Computed values

Calculations on the reaction Si-H* + hexyne → Si-(hexyne·H)* (hexyne = 3-hexyne) on H/Si(100)-(2×1) at one H per dimer atom (1.18 nm² periodic slab, gas held at 10 Pa) with transition-state theory on r2SCAN+rVV10 (remark: this method missed its lab check on sticking probabilities; a higher saddle may lie on the way; an unconfirmed saddle) yield a lg(r_net / s⁻¹) per site, competing pathways excluded, T = 150 °C of -10.7, a lg(r_net / s⁻¹) per site, competing pathways excluded, T = 250 °C of -8.8, a lg(r_net / s⁻¹) per site, competing pathways excluded, T = 350 °C of -7.5 and a lg(r_net / s⁻¹) per site, competing pathways excluded, T = 450 °C of -6.5. With transition-state theory on r2SCAN+rVV10, we obtain for the reaction C5H9O2* + H2 → tBuCOOH + H* at a full inhibitor layer of pivalic acid (bound by tBuCOOH + OH* → C5H9O2* + H2O; 0.7 per nm²) on methylated amorphous SiO2 (a model of SiOCH), with 2.8 Si-CH3 and 1.4 OH per nm² (1.45 nm² cell, gas at 10 Pa) (remark: this method missed its lab check on layers' densities and losses; one patch of a glass that a learned potential made; the slab may have a lower form) a lg(r_net / s⁻¹) per site, competing pathways excluded, T = 150 °C of -18.5, a lg(r_net / s⁻¹) per site, competing pathways excluded, T = 250 °C of -14.6, a lg(r_net / s⁻¹) per site, competing pathways excluded, T = 350 °C of -11.9 and a lg(r_net / s⁻¹) per site, competing pathways excluded, T = 450 °C of -9.9. Calculations on the reaction H2 → H* + H* on bare Cu(111) (0.88 nm² cell, gas at 10 Pa) with transition-state theory on optB88-vdW//r2SCAN+rVV10 (remark: r2SCAN+rVV10 missed its lab check on barriers; assumes that the H is carried off) yield a lg(r_net / s⁻¹) per site, competing pathways excluded, T = 150 °C of -3.8, a lg(r_net / s⁻¹) per site, competing pathways excluded, T = 250 °C of -2.5, a lg(r_net / s⁻¹) per site, competing pathways excluded, T = 350 °C of -1.6 and a lg(r_net / s⁻¹) per site, competing pathways excluded, T = 450 °C of -0.9. With transition-state theory on rev-vdW-DF2//r2SCAN+rVV10, we obtain for the reaction OH* + BuSH → SBu* + H2O (BuSH = butanethiol) on a-TiO2 with a surface OH coverage of 4.1 per nm² (1.46 nm² periodic slab, gas held at 10 Pa) (remark: this method missed its lab check on sticking probabilities; one patch of a glass that a learned potential made) a lg(r_net / s⁻¹) per site, competing pathways excluded, T = 150 °C of 1.3, a lg(r_net / s⁻¹) per site, competing pathways excluded, T = 250 °C of 1.5, a lg(r_net / s⁻¹) per site, competing pathways excluded, T = 350 °C of 1.5 and a lg(r_net / s⁻¹) per site, competing pathways excluded, T = 450 °C of 1.5. Calculations on the reaction [CHO2]* + MoCl5 → Cl* + [CHO2]MoCl4 at a full inhibitor layer of HCOOH (bound by HCOOH + NH2* → CHO2* + NH3; 4.3 per nm²), less one molecule per cell, on amorphous Si3N4 with 4.3 NH2 and 4.3 NH per nm² (1.16 nm² cell, gas at 10 Pa) with transition-state theory on rev-vdW-DF2//r2SCAN+rVV10 (remark: not checked against measurements; an unconfirmed saddle; its edge-sharing tetrahedra may be unusually reactive; one patch of a glass that a learned potential made; the separated products may be too high; the slab has a lower form; with estimated vibrations) yield a lg(r_net / s⁻¹) per site, competing pathways excluded, T = 250 °C of -5.8, a lg(r_net / s⁻¹) per site, competing pathways excluded, T = 400 °C of -4.6 and a lg(r_net / s⁻¹) per site, competing pathways excluded, T = 550 °C of -3.9. Calculations on the reaction B2H6 → B2H6* (in which its B-H bond parts) on a-Al2O3 with a surface OH coverage of 7.2 per nm² (1.11 nm² periodic slab, gas held at 10 Pa) with transition-state theory on HSE06-D3(BJ)//r2SCAN+rVV10 (remark: r2SCAN+rVV10 missed its lab check on sticking probabilities; includes a surface proton's move; one patch of a glass that a learned potential made; other bonds change too; the product can fall back, so it assumes a further step that takes 1 s; the slab has a lower form; with estimated vibrations) yield a lg(r_net / s⁻¹) per site, competing pathways excluded, T = 150 °C of -0.8, a lg(r_net / s⁻¹) per site, competing pathways excluded, T = 250 °C of -3.0, a lg(r_net / s⁻¹) per site, competing pathways excluded, T = 350 °C of -4.5 and a lg(r_net / s⁻¹) per site, competing pathways excluded, T = 450 °C of -5.6. With transition-state theory on r2SCAN+rVV10, we obtain for the reaction MoCp2H2 → C10H11Mo* + H* (by C-H scission; MoCp2H2 = bis(cyclopentadienyl)dihydridomolybdenum) at a full inhibitor layer of butanethiol (bound by BuSH → C4H9S* + ½ H2; 5.9 per nm²) on Mo (110), bare (1.54 nm² periodic slab, gas held at 10 Pa) (remark: not checked against measurements; a structure isn't fully relaxed; from a constrained structure, not a true saddle; the final products' energy is unknown; the inhibitors move aside, over an unknown barrier; with estimated vibrations) a lg(r_net / s⁻¹) per site, competing pathways excluded, T = 150 °C of -54.8, a lg(r_net / s⁻¹) per site, competing pathways excluded, T = 250 °C of -44.5 and a lg(r_net / s⁻¹) per site, competing pathways excluded, T = 350 °C of -37.6. Calculations on the reaction O-H* + Ru(C6H6)(chd) → O-Ru(C6H6)(chd·H)* (Ru(C6H6)(chd) = (benzene)(1,3-cyclohexadiene)ruthenium) on a-Ta2O5 with a surface OH coverage of 4.7 per nm² (1.27 nm² periodic slab, gas held at 10 Pa) with transition-state theory on rev-vdW-DF2//r2SCAN+rVV10 (remark: this method missed its lab check on sticking probabilities; a lower path may exist; one patch of a glass that a learned potential made; the path runs on past a lower product; the product can fall back, so it assumes a further step that takes 1 s; the slab has a lower form) yield a lg(r_net / s⁻¹) per site, competing pathways excluded, T = 150 °C of -10.0, a lg(r_net / s⁻¹) per site, competing pathways excluded, T = 250 °C of -11.0, a lg(r_net / s⁻¹) per site, competing pathways excluded, T = 350 °C of -11.6 and a lg(r_net / s⁻¹) per site, competing pathways excluded, T = 450 °C of -12.1. With transition-state theory on rev-vdW-DF2//r2SCAN+rVV10, we obtain for the reaction Ru(EtCp)(NC4H4) → C11H12NRu* + H* (by C-H scission; Ru(EtCp)(NC4H4) = (ethylcyclopentadienyl)(pyrrolyl)ruthenium) at a full inhibitor layer of aniline (bound by aniline → C6H6N* + ½ H2; 1.9 per nm²) on Ru (0001), bare (1.57 nm² periodic slab, gas held at 10 Pa) (remark: not checked against measurements; a spectator ligand has slipped on or left its metal; assumes that the H is carried off; no path to this product was searched; the inhibitors move aside, over an unknown barrier; with estimated vibrations) a lg(r_net / s⁻¹) per site, competing pathways excluded, T = 150 °C of 4.1, a lg(r_net / s⁻¹) per site, competing pathways excluded, T = 250 °C of 4.2 and a lg(r_net / s⁻¹) per site, competing pathways excluded, T = 350 °C of 4.1. Calculations on the reaction O-H* + HfCp(NMe2)3 → O-Hf(C5H5)(NMe2)2* + HNMe2 (HfCp(NMe2)3 = (cyclopentadienyl)tris(dimethylamido)hafnium) at a full inhibitor layer of (dimethylamino)trimethylsilane (bound by SiMe3(NMe2) + H* → SiC3H9* + C2H7N; 2.5 per nm²), less one molecule per cell, on a-HfO2 with a surface OH coverage of 6.7 per nm² (1.19 nm² periodic slab, gas held at 10 Pa) with transition-state theory on optB88-vdW//r2SCAN+rVV10 (remark: not checked against measurements; one patch of a glass that a learned potential made; with estimated vibrations) yield a lg(r_net / s⁻¹) per site, competing pathways excluded, T = 150 °C of -0.7, a lg(r_net / s⁻¹) per site, competing pathways excluded, T = 250 °C of -1.5 and a lg(r_net / s⁻¹) per site, competing pathways excluded, T = 350 °C of -2.4. With transition-state theory on rev-vdW-DF2//r2SCAN+rVV10, we obtain for the reaction SiMe2(NMe2)2 → SiMe2(NMe2)* + NMe2* (SiMe2(NMe2)2 = bis(dimethylamino)dimethylsilane) on amorphous MoO3 with 4.1 OH per nm² (a model of molybdenum's native oxide) (1.46 nm² cell, gas at 10 Pa) (remark: this method missed its lab check on sticking probabilities; a structure isn't fully relaxed; an electron probably moves on adsorption; one patch of a glass that a learned potential made; the adsorbed molecule is an ion; the product can fall back, so it assumes a further step that takes 1 s; with estimated vibrations) a lg(r_net / s⁻¹) per site, competing pathways excluded, T = 150 °C of -4.2, a lg(r_net / s⁻¹) per site, competing pathways excluded, T = 250 °C of -3.8, a lg(r_net / s⁻¹) per site, competing pathways excluded, T = 350 °C of -4.7 and a lg(r_net / s⁻¹) per site, competing pathways excluded, T = 450 °C of -6.1. Calculations on the reaction MoCp2H2 → MoH(C5H5)2* + H* (MoCp2H2 = bis(cyclopentadienyl)dihydridomolybdenum) at a full inhibitor layer of acetylacetone (enol) (bound by Hacac → C5H7O2* + ½ H2; 2.7 per nm²), less one molecule per cell, on W (110), bare (1.48 nm² periodic slab, gas held at 10 Pa) with transition-state theory on r2SCAN+rVV10 (remark: not checked against measurements; an unconfirmed saddle; assumes that the H is carried off; with estimated vibrations) yield a lg(r_net / s⁻¹) per site, competing pathways excluded, T = 150 °C of 4.2, a lg(r_net / s⁻¹) per site, competing pathways excluded, T = 250 °C of 4.2 and a lg(r_net / s⁻¹) per site, competing pathways excluded, T = 350 °C of 4.1. Calculations on the reaction [C2H3O2]* + MoO2Cl2 → Cl* + [C2H3O2]MoO2Cl* at a full inhibitor layer of acetic acid (bound by AcOH + OH* → C2H3O2* + H2O; 4.5 per nm²), less one molecule per cell, on hydroxylated m-ZrO2(-111), bridging OH coverage 4.5 nm⁻² (1.33 nm² periodic slab, gas held at 10 Pa) with transition-state theory on r2SCAN+rVV10 (remark: not checked against measurements; from a constrained structure, not a true saddle; in the adsorbed product the ligand only bridges to the surface; the constraint may raise the top; the product can fall back, so it assumes a further step that takes 1 s; with estimated vibrations) yield a lg(r_net / s⁻¹) per site, competing pathways excluded, T = 250 °C of -14.2, a lg(r_net / s⁻¹) per site, competing pathways excluded, T = 400 °C of -11.0 and a lg(r_net / s⁻¹) per site, competing pathways excluded, T = 550 °C of -10.6. With transition-state theory on optB88-vdW//r2SCAN+rVV10, we obtain for the reaction [CH3O]* + Ru(PhEt)(Et-chd) → [CH3O]Ru(PhEt)* + Et-chd (Ru(PhEt)(Et-chd) = (1-ethyl-1,4-cyclohexadiene)(ethylbenzene)ruthenium) at a full inhibitor layer of trimethoxy(propyl)silane (bound by Si(nPr)(OMe)3 → SiC5H13O2* + CH3O*; 1.7 per nm²) on bare TiN(100) surface (1.78 nm² periodic slab, gas held at 10 Pa) (remark: not checked against measurements; a spectator ligand has slipped on or left its metal; from a constrained structure, not a true saddle; its electronic state is in doubt; the separated products may be too high; with estimated vibrations) a lg(r_net / s⁻¹) per site, competing pathways excluded, T = 150 °C of -20.1, a lg(r_net / s⁻¹) per site, competing pathways excluded, T = 250 °C of -16.5 and a lg(r_net / s⁻¹) per site, competing pathways excluded, T = 350 °C of -14.1. With transition-state theory on HSE06-D3(BJ)//r2SCAN+rVV10, we obtain for the reaction O-H* + MoCl5 → O-MoCl4* + HCl at a full inhibitor layer of ethanol (bound by EtOH + OH* → C2H5O* + H2O; 5.6 per nm²), less one molecule per cell, on Cu native-oxide surrogate, Cu2O(100) with 5.6 bridging OH per square nanometer (1.43 nm² periodic slab, gas held at 10 Pa) (remark: not checked against measurements; an unconfirmed saddle; its electronic state is in doubt; the separated products may be too high; with estimated vibrations) a lg(r_net / s⁻¹) per site, competing pathways excluded, T = 250 °C of 3.2, a lg(r_net / s⁻¹) per site, competing pathways excluded, T = 400 °C of 4.0 and a lg(r_net / s⁻¹) per site, competing pathways excluded, T = 550 °C of 3.8. Calculations on the reaction SiMe3(NMe2) → SiMe3* + NMe2* (SiMe3(NMe2) = (dimethylamino)trimethylsilane) on wurtzite CoO(0001) with 5.7 bridging OH per nm² (a model of native cobalt oxide) (1.40 nm² periodic slab, gas held at 10 Pa) with transition-state theory on HSE06-D3(BJ)//r2SCAN+rVV10 (remark: r2SCAN+rVV10 missed its lab check on sticking probabilities; a higher saddle may lie on the way; no saddle was found; the product can fall back, so it assumes a further step that takes 1 s; with estimated vibrations) yield a lg(r_net / s⁻¹) per site, competing pathways excluded, T = 150 °C of -5.5, a lg(r_net / s⁻¹) per site, competing pathways excluded, T = 250 °C of -7.2, a lg(r_net / s⁻¹) per site, competing pathways excluded, T = 350 °C of -8.3 and a lg(r_net / s⁻¹) per site, competing pathways excluded, T = 450 °C of -9.1. Calculations on the reaction MoCl5 → MoCl4* + Cl* at a full inhibitor layer of trimethoxy(propyl)silane (bound by Si(nPr)(OMe)3 → SiC5H13O2* + CH3O*; 1.3 per nm²), less one molecule per cell, on bare (001) face of TiSi2 in the C54 structure (Strukturbericht notation) (1.57 nm² periodic slab, gas held at 10 Pa) with transition-state theory on r2SCAN+rVV10 (remark: not checked against measurements; from a constrained structure, not a true saddle; the product can fall back, so it assumes a further step that takes 1 s; the slab has a lower form; with estimated vibrations) yield a lg(r_net / s⁻¹) per site, competing pathways excluded, T = 250 °C of 2.6, a lg(r_net / s⁻¹) per site, competing pathways excluded, T = 400 °C of 2.4 and a lg(r_net / s⁻¹) per site, competing pathways excluded, T = 550 °C of 2.3. With transition-state theory on rev-vdW-DF2//r2SCAN+rVV10, we obtain for the reaction MoOCl4 → MoOCl3* + Cl* on Co (0001), bare (0.84 nm² periodic slab, gas held at 10 Pa) (remark: this method missed its lab check on sticking probabilities; a lower path may exist; its electronic state is in doubt; the adsorbed molecule has a nearly broken bond; the product can fall back, so it assumes a further step that takes 1 s; with estimated vibrations) a lg(r_net / s⁻¹) per site, competing pathways excluded, T = 150 °C of 4.2, a lg(r_net / s⁻¹) per site, competing pathways excluded, T = 250 °C of 3.9, a lg(r_net / s⁻¹) per site, competing pathways excluded, T = 350 °C of 3.3 and a lg(r_net / s⁻¹) per site, competing pathways excluded, T = 450 °C of 2.8.